Calculated properties

MACE-MPA-0 (machine-learned potential) gives Ni2MgO3 [C2/c, #15] (remark: not the ground state) an isotropic aggregate V_S of 4.238 km/s and a Debye characteristic temperature from elastic data of 658.0 K. GLLB-SC predicts that MgCaSrPAs [Cmc2_1, #36] has a direction-averaged hole mass m_h (harmonic mean) of 0.653 m₀.